First-principles data

[r2SCAN meta-GGA] Y-Au-In compound Y4Au5In (#123), (110)-oriented surface, slab thickness = 10.0 Å: work function φ = 3.39 eV